Computed values

Within HSE, CoVMn<sub>2</sub>Mo<sub>2</sub> (C2/m) is found to have a mean atomic volume of 12.3 Å³ per atom.